First-principles data

formula	symmetry	case	theory	cleavage energy E_cl [J/m^2]
HfSSe	No. 12	2D sheet, 5L	PET-MAD-S 1.6+D3(BJ) (machine-learned potential)	0.36